First-principles data

clean In2O3(111) (bixbyite, space group Ia-3), surface In atom (bonded to 4 O, and to Cl of the adsorbate; 0.9 Å below the adsorbate-free surface's top heavy atom; one of 2 alike) beside the adsorbed product of the step MoO2Cl2 → MoO2Cl* + Cl*, coverage 0.56 per nm² | r2SCAN on r2SCAN+rVV10 geometries (remark: the product may have lower forms) | Bader effective charge of indium in the ground state 1.84 e | net Bader charge of the core-ionized indium atom, core-hole charge included 2.25 e | range of initial-state In 3d5/2 core-level shifts among like atoms (max − min) 0.22 eV